LC-ωPBE-D3(BJ)/SMD//B3LYP-D4 with no outer waters predicts that the aqueous conversion of [Ni(C5H10NO2S)(H2O)3]⁺ (octahedral, triplet, ligand bound by 1 amine N, 1 carboxyl O and 1 thioether S) to [Ni(C5H10NO2S)(H2O)4]⁺ (octahedral, triplet, ligand bound by 1 amine N and 1 thioether S) (balanced by liquid water; ligand, in any protonation state: L-methioninate) (remark: not checked against measurements) has a standard Gibbs energy change at 25 °C of 34.7 kJ/mol.

LC-ωPBE-D3(BJ)/SMD//B3LYP-D4 with no outer waters predicts that the aqueous conversion of [Co(HO2)2(H2O)3] (trigonal bipyramidal, quartet, ligand bound by 2 O, protonated at O ×2) to [Co(HO2)2(H2O)2] (tetrahedral, quartet, ligand bound by 2 O, protonated at O ×2) (balanced by liquid water; ligand, in any protonation state: peroxide) (remark: not checked against measurements) has a standard Gibbs energy change at 25 °C of 6.9 kJ/mol.

PBE0-D3(BJ)/SMD//B3LYP-D4 with no outer waters predicts that the aqueous conversion of [Ca(NO3)(H2O)6]⁺ (distorted dodecahedral, singlet, ligand bound by 2 O) to [Ca(NO3)(H2O)7]⁺ (dodecahedral, singlet, ligand bound by 1 O) (balanced by liquid water; ligand, in any protonation state: nitrate) (remark: not checked against measurements) has a standard Gibbs energy change at 25 °C of 9.9 kJ/mol.

ωB97M-V/SMD//B3LYP-D4 with 12 explicit outer waters and a learned potential's vibrations predicts that the aqueous conversion of [Cu(C5H7O2)(H2O)] (trigonal planar, singlet, ligand bound by 2 carbonyl O) to [Cu(C5H7O2)(H2O)2] (tetrahedral, singlet, ligand bound by 2 carbonyl O) (balanced by liquid water; ligand, in any protonation state: acetylacetonate) (remark: not checked against measurements; unsure by about 10 kJ/mol) has a standard Gibbs energy change at 25 °C of 2.0 kJ/mol.

PBE0-D3(BJ)/SMD//B3LYP-D4 with no outer waters gives the aqueous conversion of [Ta(H2P2O7)(OH)3(H2O)] (distorted octahedral, singlet, ligand bound by 2 phosphoryl O, protonated at phosphoryl O ×2) to [Ta(H3P2O7)(OH)4(H2O)] (octahedral, singlet, ligand bound by 1 phosphoryl O, protonated at phosphoryl O ×3) (balanced by liquid water; ligand, in any protonation state: pyrophosphate) (remark: not checked against measurements) a standard Gibbs energy change at 25 °C of 24.2 kJ/mol.

PBE0-D3(BJ)/SMD//B3LYP-D4 with no outer waters gives the aqueous conversion of [Cd(C6H5O7)(H2O)5]⁻ (capped trigonal prismatic, singlet, ligand bound by 1 alcohol OH and 1 carboxyl O, protonated at coordinated alcohol O) to [Cd(C6H5O7)(H2O)3]⁻ (octahedral, singlet, ligand bound by 1 alcohol OH and 2 carboxyl O, protonated at coordinated alcohol O) (balanced by liquid water; ligand, in any protonation state: citrate) (remark: not checked against measurements) a standard Gibbs energy change at 25 °C of -16.0 kJ/mol.

r2SCAN-D4/SMD//B3LYP-D4 with no outer waters predicts that the aqueous conversion of [NiF3(H2O)3] (octahedral, doublet) to [NiF3(H2O)3] (octahedral, quartet) (remark: not checked against measurements) has a standard Gibbs energy change at 25 °C of 23.1 kJ/mol.

ωB97M-V/SMD//B3LYP-D4 with 12 explicit outer waters and a learned potential's vibrations gives the aqueous conversion of [Ga(C2HO4)(H2O)5]²⁺ (octahedral, singlet, ligand bound by 1 carboxyl O, protonated at carboxyl O) to [Ga(C2HO4)(H2O)4]²⁺ (octahedral, singlet, ligand bound by 2 carboxyl O, protonated at carboxyl O) (balanced by liquid water; ligand, in any protonation state: oxalate) (remark: not checked against measurements; unsure by about 10 kJ/mol) a standard Gibbs energy change at 25 °C of 34.0 kJ/mol.

LC-ωPBE-D3(BJ)/SMD//B3LYP-D4 with no outer waters predicts that the aqueous conversion of [Co(C3H5O3)(H2O)5]⁺ (octahedral, quartet, ligand bound by 1 carboxyl O, protonated at alcohol O) to [Co(C3H5O3)(H2O)4]⁺ (octahedral, quartet, ligand bound by 1 alcohol OH and 1 carboxyl O, protonated at coordinated alcohol O) (balanced by liquid water; ligand, in any protonation state: L-lactate) (remark: not checked against measurements) has a standard Gibbs energy change at 25 °C of -7.1 kJ/mol.

PBE0-D3(BJ)/SMD//B3LYP-D4 with no outer waters predicts that the aqueous conversion of [Pd(C2H7NO)(H2O)2]²⁺ (square planar, singlet, ligand bound by 1 alcohol OH and 1 amine N, protonated at coordinated alcohol O) to [Pd(C2H7NO)(H2O)3]²⁺ (square planar, singlet, ligand bound by 1 amine N, protonated at alcohol O) (balanced by liquid water; ligand, in any protonation state: ethanolamine) (remark: not checked against measurements) has a standard Gibbs energy change at 25 °C of 6.2 kJ/mol.

LC-ωPBE-D3(BJ)/SMD//B3LYP-D4 with no outer waters gives the aqueous conversion of [Ti(C5HF6O2)(OH)3(H2O)] (distorted octahedral, singlet, ligand bound by 2 carbonyl O) to [TiO(C5HF6O2)(OH)(H2O)] (square pyramidal, singlet, ligand bound by 2 carbonyl O) (balanced by liquid water; ligand, in any protonation state: hexafluoroacetylacetonate) (remark: not checked against measurements) a standard Gibbs energy change at 25 °C of 9.4 kJ/mol.

ωB97M-V/SMD//B3LYP-D4 with no outer waters predicts that the aqueous conversion of [Ru(NH2OH)3(H2O)3]³⁺ (octahedral, doublet, ligand bound by 2 O on N and 1 amine N, protonated at O on N and amine N ×2) to [Ru(NH2OH)3(H2O)3]³⁺ (octahedral, doublet, ligand bound by 1 O on N and 2 amine N, protonated at O on N ×2 and amine N) (ligand, in any protonation state: hydroxylamine) (remark: not checked against measurements) has a standard Gibbs energy change at 25 °C of -11.6 kJ/mol.